DFT results

We ran LAK on r2SCAN geometries on a Ga atom (neighbours O at 1.83, 1.85 and 1.86 Å; H at 1.60 Å; nearest metal Zn at 3.12 Å; 1.6 Å from the defect) at an O vacancy holding one H (charge +1; as H on metal; the missing O was bonded to 2 In, 1 Ga and 1 Zn; nearest metals Zn at 2.1 Å, Ga at 2.2 Å, In at 2.6 Å, In at 2.7 Å and Ga at 3.3 Å) in a-InGaZnO₄ (low density, 4.75 g/cc) (remark: such values missed their lab check; a learned potential made the glass) and found that its C_Q(⁷¹Ga) is 11.2 MHz and its quadrupolar asymmetry parameter ηQ is 0.67.